DFT results

MgAl [R-3m, no. 166] / PBEsol / density of states within about 0.2 eV of the Fermi level 0.418 states/eV per atom / mean Fermi velocity 11.58 10⁵ m/s
CeC [Fm-3m], on the lattice of CeN / LDA / density of states within about 0.2 eV of the Fermi level 0.883 states/eV per atom
W4CoNi [R-3m, no. 166], at 9 GPa / PBE / density of states within about 0.2 eV of the Fermi level 1.043 states/eV per atom / spin polarisation near the Fermi level -5.53 % / largest spin moment on one atom 0.578 μB
RhCo2 [C2/m, no. 12], -3% uniaxial strain along [010], other dimensions held / LDA / density of states within about 0.2 eV of the Fermi level 1.659 states/eV per atom / spin polarisation near the Fermi level -1.74 % / largest spin moment on one atom 1.434 μB
YAu2 [I4/mmm] / AM05 / density of states within about 0.2 eV of the Fermi level 0.355 states/eV per atom / mean Fermi velocity 6.629 10⁵ m/s
Ru2RhCo [P2/m, no. 10], +3.38% shear strain between [100] and [010] / LDA / density of states within about 0.2 eV of the Fermi level 1.135 states/eV per atom / mean Fermi velocity 4.590 10⁵ m/s / energy relative to the unstrained cell 9.442 meV/atom / shear stress 7.212 GPa
MnPdCo2 [P4mm, no. 99] / PBE / density of states within about 0.2 eV of the Fermi level 1.212 states/eV per atom / spin polarisation near the Fermi level -30.18 % / largest spin moment on one atom 3.425 μB
HfVNb2N4 [P2/m, no. 10], +0.8% biaxial strain in the (100) plane / LDA / density of states within about 0.2 eV of the Fermi level 0.547 states/eV per atom / energy relative to the unstrained cell 1.739 meV/atom / mean in-plane stress, positive in tension 3.681 GPa